{"compound": "C10H26Co3N4O20P4", "space_group": "P-1, no. 2", "method": "r²SCAN+U+rVV10", "electron occupation of the 2p subshell per carbon atom": 2.8, "DOS-weighted average of E − E_VBM over occupied C 2p states [eV]": -5.48, "electron occupation of the 3p subshell per phosphorus atom": 1.3, "DOS-weighted average of E − E_VBM over occupied P 3p states [eV]": -5.93, "electron occupation of the 2p subshell per oxygen atom": 5.0, "DOS-weighted average of E − E_VBM over occupied O 2p states [eV]": -4.12}
{"compound": "BrCl4In5", "space_group": "I4/m, no. 87", "method": "r²SCAN+rVV10", "electron occupation of the 5s subshell per indium atom": 1.9, "DOS-weighted average of E − E_VBM over occupied In 5s states [eV]": -3.21, "electron occupation of the 5p subshell per indium atom": 0.8, "electron occupation of the 4p subshell per bromine atom": 5.3, "DOS-weighted average of E − E_VBM over occupied Br 4p states [eV]": -3.37, "electron occupation of the 3p subshell per chlorine atom": 5.4}
{"compound": "Ca2NiRh3Sb4 (calcium nickel rhodium antimonide)", "space_group": "P-4m2, no. 115", "method": "r²SCAN", "electron occupation of the 5p subshell per antimony atom": 3.6, "barycentre of the filled part of the Sb 5p band referenced to the Fermi energy [eV]": -3.81}
{"compound": "gamma-Rh2Zn11", "method": "r²SCAN", "electron occupation of the 4d subshell per rhodium atom": 8.9, "barycentre of the filled part of the Rh 4d band referenced to the Fermi energy [eV]": -2.46, "electron occupation of the 3d subshell per zinc atom": 10, "barycentre of the filled part of the Zn 3d band referenced to the Fermi energy [eV]": -7.50}
{"compound": "Ca3O6Sb", "space_group": "C2/m, no. 12", "method": "r²SCAN", "electron occupation of the 5s subshell per antimony atom": 0.6, "barycentre of the filled part of the Sb 5s band referenced to the Fermi energy [eV]": -7.02, "electron occupation of the 5p subshell per antimony atom": 1.0, "barycentre of the filled part of the Sb 5p band referenced to the Fermi energy [eV]": -3.89, "electron occupation of the 2p subshell per oxygen atom": 5.2, "barycentre of the filled part of the O 2p band referenced to the Fermi energy [eV]": -1.70}
{"compound": "Au2Br2ORb6", "space_group": "C2/m, no. 12", "method": "r²SCAN+rVV10", "electron occupation of the 4p subshell per rubidium atom": 6.0, "DOS-weighted average of E − E_VBM over occupied Rb 4p states [eV]": -11.11, "electron occupation of the 5d subshell per gold atom": 10, "DOS-weighted average of E − E_VBM over occupied Au 5d states [eV]": -2.48, "electron occupation of the 2p subshell per oxygen atom": 5.4, "DOS-weighted average of E − E_VBM over occupied O 2p states [eV]": -0.06}
{"compound": "Ni2GeSe3", "space_group": "Imm2", "method": "r²SCAN", "electron occupation of the 3d subshell per nickel atom": 8.8, "barycentre of the filled part of the Ni 3d band referenced to the Fermi energy [eV]": -1.69, "electron occupation of the 4s subshell per germanium atom": 1.6, "barycentre of the filled part of the Ge 4s band referenced to the Fermi energy [eV]": -8.77, "electron occupation of the 4p subshell per germanium atom": 2.2, "electron occupation of the 4p subshell per selenium atom": 4.5}
{"compound": "Ca-Au-Al compound CaAu4Al2", "space_group": "I4/mmm, no. 139", "method": "r²SCAN", "electron occupation of the 5d subshell per gold atom": 9.7, "barycentre of the filled part of the Au 5d band referenced to the Fermi energy [eV]": -5.20, "electron occupation of the 3p subshell per aluminum atom": 2.6, "barycentre of the filled part of the Al 3p band referenced to the Fermi energy [eV]": -4.23}
{"compound": "La2Pd3Ge2", "space_group": "C2/m", "method": "r²SCAN", "electron occupation of the 4s subshell per germanium atom": 1.4, "barycentre of the filled part of the Ge 4s band referenced to the Fermi energy [eV]": -8.66, "electron occupation of the 4p subshell per germanium atom": 2.8, "barycentre of the filled part of the Ge 4p band referenced to the Fermi energy [eV]": -2.78}
{"compound": "Ca4PdO6 (calcium palladium oxide)", "space_group": "R-3c, no. 167", "method": "r²SCAN", "electron occupation of the 4d subshell per palladium atom": 7.9, "DOS-weighted average of E − E_VBM over occupied Pd 4d states [eV]": -3.82, "electron occupation of the 2p subshell per oxygen atom": 5.2, "DOS-weighted average of E − E_VBM over occupied O 2p states [eV]": -2.03}
{"compound": "C2O6RbSb", "space_group": "C2/c, no. 15", "method": "r²SCAN", "electron occupation of the 4p subshell per rubidium atom": 6.0, "DOS-weighted average of E − E_VBM over occupied Rb 4p states [eV]": -8.70, "electron occupation of the 5s subshell per antimony atom": 1.8, "DOS-weighted average of E − E_VBM over occupied Sb 5s states [eV]": -5.89, "electron occupation of the 5p subshell per antimony atom": 1.4, "DOS-weighted average of E − E_VBM over occupied Sb 5p states [eV]": -3.56}
{"compound": "Y-Mn-Fe compound Y3MnFe8", "space_group": "R3m, no. 160", "method": "r²SCAN", "electron occupation of the 4d subshell per yttrium atom": 2.5, "barycentre of the filled part of the Y 4d band referenced to the Fermi energy [eV]": -1.89, "electron occupation of the 3d subshell per manganese atom": 5.5, "barycentre of the filled part of the Mn 3d band referenced to the Fermi energy [eV]": -2.46, "electron occupation of the 3d subshell per iron atom": 6.8, "barycentre of the filled part of the Fe 3d band referenced to the Fermi energy [eV]": -2.10}